First-principles data

Calculations on monoclinic ordered Ge1.5Si1.5N4 in C2, no. 5 with PET-OMat-S+D3(BJ) (machine-learned potential) yield a V/N of 10.5 Å^3/atom. Calculations on trigonal Ge2Sc2Te5 in P-3m1, no. 164 (+1% uniaxial strain along [1-100]) with rVV10 yield a V/N of 29.9 Å^3/atom. With PBE+D3(BJ), we obtain for GaTaSe4 in P2/m (+3% uniaxial strain along [001]) a V/N of 22.8 Å^3/atom. With PBEsol, we obtain for CuCdPI in Pmm2 (at 1 GPa) a V/N of 24.9 Å^3/atom. With PET-OMAD-S+D3(BJ) (machine-learned potential), we obtain for monoclinic ordered WSe1.5S0.5 in Cm, no. 8 (+0.8% biaxial strain in the (001) plane) a V/N of 18.5 Å^3/atom. With rVV10, we obtain for tetragonal Sn5Cu3O8 in P4mm, no. 99 a V/N of 16.7 Å^3/atom. With PBE, we obtain for orthorhombic InCuO in Aem2, no. 39 (-3% uniaxial strain along [100]) a V/N of 17.8 Å^3/atom. Calculations on Nb4TiN5 in I4/mmm with PBE yield a V/N of 10.6 Å^3/atom. With PET-OMat-S (machine-learned potential), we obtain for orthorhombic ZrSi5C4Ge2 in Pmm2, no. 25 a V/N of 14.5 Å^3/atom. With vdW-DF2, we obtain for LaRh5 in P6/mmm a V/N of 19.4 Å^3/atom. With r²SCAN, we obtain for PtZnSeTe in P4/mmm (+2.4% uniaxial strain along [110]) a V/N of 20.6 Å^3/atom. With PET-OMat-S (machine-learned potential), we obtain for TiTaNi2Si4 in P2/m a V/N of 13.7 Å^3/atom.